DFT results

At the B2GP-PLYP-D3(BJ)//ωB97X-D3(BJ) level, the gas-phase ion-pair formation e⁻ + AlCl2(NEt2) → AlCl2⁻ + NEt2⁺ (rearranged) + e⁻ (remark: not checked against measurements) shows an E_th (thermochemical, 0 K) of 6.81 eV.

According to harmonic transition-state theory on r2SCAN+rVV10//rev-vdW-DF2, the reaction Ru(chd)(CO)3* → Ru(cyclo[CH2CHCHCHCHCH])(CO)3* + H* on Ru(10-11) (chd: 1,3-cyclohexadiene) (remark: the same calculation in rev-vdW-DF2 missed its lab check on barriers) has a 200 °C forward rate constant, log10(k/s⁻¹) of 10.9, a 300 °C forward rate constant, log10(k/s⁻¹) of 11.3, a 400 °C forward rate constant, log10(k/s⁻¹) of 11.5, a log10 of the backward rate constant in site⁻¹ s⁻¹ at 300 °C and unit coverages of 5.4 and a log10 of the reactive uptake coefficient per gas-surface collision at T = 300 °C of 0.0.